inward transport of atomic chlorine at the PtSi (011) facet terminated by silicon, axes b < a < c, 1.3 Cl atoms/nm², from its most stable site on the surface to that 2.37 to 4.73 Å deep; r2SCAN+rVV10 on rescaled rev-vdW-DF2 geometries (remark: not checked against measurements; the saddle leads to a state with a displaced host atom); Ea (overall, without ZPE): 7.29 eV
(010) surface of fluorinated β-Ga2O3, 11.6 F atoms/nm², ligand transfer F* + Al(C2H5)3 → C2H5* + AlF(C2H5)2, which hands C2H5 to a top Ga atom (originally bonded to 3 F and 2 O), 1.37 nm² surface cell; rev-vdW-DF2//r2SCAN+rVV10 (remark: r2SCAN+rVV10 missed its lab check on barriers; a more strongly bound state lies off this path; the saddle may be that of another motion; the surface is metastable, as it has a lower form); overall activation energy with desorption included, taken as the largest climb from any state to a later one: 1.40 eV